First-principles data

At the r2SCAN+rVV10 level, chalcopyrite CuInTe2 shows a formation energy of -0.33 eV per atom. Measurements on it find a formation enthalpy of -107.1 kJ/mol, or -0.2775 eV/atom.

According to PBEsol, MgNiSi2 (space group #63) has a volumetric mass density of 4.18 g cm⁻³ and a N(E_F) of 0.30 per eV per atom.

At the r2SCAN+rVV10 level, RbBaBiSnTe4Se (space group #36) shows a modulus of rigidity (G) of 12.1 GPa and a Young modulus of 31.1 GPa.

According to r2SCAN, Li8O(BO3)2 (space group #2) has a magnetic moment per atom of 0.00 μ_B/atom.

At the r2SCAN level, h-WO3 (space group #191) shows a formation energy of -2.27 eV per atom. In the lab, WO3 (P21/c) shows a formation enthalpy of -200 kcal/mol.

According to r2SCAN+rVV10, Hf2Te3 (space group #148) has a magnetic moment per atom of 0.00 μ_B/atom.

At the r2SCAN level, PmHg6Zn (space group #225) shows a formation energy of -0.09 eV per atom.

According to the Hubbard-I limit (on PBEsol, with multiplets scaled as the lanthanides' are), U3Cu4Ge4 (space group #71) has a valence of the f ion in the Hubbard-I limit of 4 and a VB → f electron transfer energy in the Hubbard-I limit of 0.2 eV.

At the r2SCAN level, Be2TiO4 (space group #148) shows a modulus of rigidity (G) of 62 GPa and a Young modulus of 164 GPa.

At the PBE level, Cu2Sb (space group P4/nmm) shows a magnetic moment per atom of 0.00 μ_B/atom.

At the HSE06 level, Sr2CaBr6 (space group #14) shows a theoretical direct gap E_g^dir of 5.73 eV.

At the r2SCAN level, Ga2SnBi2 (space group #166) shows a formation energy of 0.00 eV per atom.